DFT results

Crystal & Symmetry & System & Theory & Remark & Result \\
\hline
orthorhombic TaW3NiSi7 & Pmm2 & - & OFR2 & - & density of states within about 0.4 eV of the Fermi level 0.507 states/eV per atom \\
tetragonal IrPdNi4Ge4Si2 & I4mm & +2.4% biaxial strain in the (100) plane, other dimensions held & DFT-r2SCAN & - & density of states within about 0.4 eV of the Fermi level 0.472 states/eV per atom; energy relative to the unstrained cell 17.03 meV/atom; mean in-plane stress, positive in tension 7.677 GPa \\
Ag4AlGa & Pmc21 & - & r2SCAN+SOC & - & density of states within about 0.4 eV of the Fermi level 0.223 states/eV per atom \\
tetragonal Hf3Fe2Ni & P4/mmm & - & DFT-PBEsol & - & density of states within about 0.4 eV of the Fermi level 0.786 states/eV per atom \\
orthorhombic Nb3Ru5Ni4 & Pmmm & -3% biaxial strain in the (100) plane, other dimensions held & DFT-PBEsol & - & density of states within about 0.4 eV of the Fermi level 0.775 states/eV per atom; energy relative to the unstrained cell 48.36 meV/atom; mean in-plane stress, positive in tension -21.09 GPa \\
orthorhombic Y3Ni4As4 & Immm & - & optB88-vdW & - & density of states within about 0.4 eV of the Fermi level 0.543 states/eV per atom \\
monoclinic Fe2Pt3Pd7 & C2/m & - & DFT-PBEsol & - & density of states within about 0.4 eV of the Fermi level 1.039 states/eV per atom; spin polarisation near the Fermi level -22.73 %; largest spin moment on one atom 3.305 μB \\
monoclinic FeS2I & C2/m & +3% biaxial strain in the (001) plane & GAM & - & density of states within about 0.4 eV of the Fermi level 0.997 states/eV per atom; largest spin moment on one atom 2.070 μB \\
tetragonal Sr3V2Se7 & I4/mmm & - & DFT-r2SCAN & - & density of states within about 0.4 eV of the Fermi level 0.563 states/eV per atom; spin polarisation near the Fermi level 68.23 %; largest spin moment on one atom 1.533 μB \\
Ca3Ni8In & R3m & at 5 GPa & SG4 & - & density of states within about 0.4 eV of the Fermi level 0.825 states/eV per atom \\
tetragonal Zr8In4Al3Ga & I4/mmm & - & WC & - & density of states within about 0.4 eV of the Fermi level 0.649 states/eV per atom \\
trigonal NbW3S3Se5 & P3m1 & at 1 GPa & rMGGAC & - & density of states within about 0.4 eV of the Fermi level 0.207 states/eV per atom \\
rhombohedral Mg2AgO6I & R3 & R3 order with 62% unlike pairs & TASK & - & density of states within about 0.4 eV of the Fermi level 0.213 states/eV per atom \\
W3ZrS6Te2 & Imm2 & +1% uniaxial strain along [001] & optB88-vdW & - & density of states within about 0.4 eV of the Fermi level 0.408 states/eV per atom \\
trigonal Ti5SSe5Te4 & P3m1 & on the lattice of Hf5SSe5Te4 & vdW-DF-C09 & - & density of states within about 0.4 eV of the Fermi level 0.664 states/eV per atom \\
ZrTi2SnS8 & C2/m & +1.5% shear strain between [010] and [001] & DFT-r2SCAN & - & density of states within about 0.4 eV of the Fermi level 0.124 states/eV per atom; energy relative to the unstrained cell 0.309 meV/atom; shear stress 0.301 GPa \\
cubic CmPd3 & Pm-3m & - & rVV10 & - & density of states within about 0.4 eV of the Fermi level 0.554 states/eV per atom; largest spin moment on one atom 6.693 μB \\
triclinic Al5GaAs5Se & P1 & on the lattice of ScAl5As5Se & DFT-PBEsol & - & density of states within about 0.4 eV of the Fermi level 0.338 states/eV per atom \\
orthorhombic Cr6FeCo5 & Immm & - & DFT-r2SCAN & - & density of states within about 0.4 eV of the Fermi level 0.848 states/eV per atom; spin polarisation near the Fermi level 81.12 %; largest spin moment on one atom 1.798 μB \\
orthorhombic TaSn2 & Fddd & - & DFT-PBEsol & - & density of states within about 0.4 eV of the Fermi level 0.506 states/eV per atom; shear modulus (Hill average) 56.88 GPa; Young's modulus (Hill average) 146.4 GPa; Poisson's ratio (Hill average) 0.287; longitudinal speed of sound in a polycrystal 4.242 km/s; transverse speed of sound in a polycrystal 2.317 km/s \\
trigonal HfZr3Se6Te2 & P3m1 & at 4.5 GPa & N12-SX & - & density of states within about 0.4 eV of the Fermi level 0.144 states/eV per atom \\
trigonal PdNi7Ge4 & P-3m1 & - & optB88-vdW & - & density of states within about 0.4 eV of the Fermi level 0.533 states/eV per atom \\
trigonal HfSn2WSe8 & P3m1 & - & LDA+SOC & - & density of states within about 0.4 eV of the Fermi level 0.267 states/eV per atom \\
orthorhombic Ta2CoIrGe2 & Pmc21 & +2.4% biaxial strain in the (100) plane & DFT-r2SCAN & doubtful: the average over energy may be far from the value at the Fermi level itself, and can even change the other way & density of states within about 0.4 eV of the Fermi level 0.384 states/eV per atom \\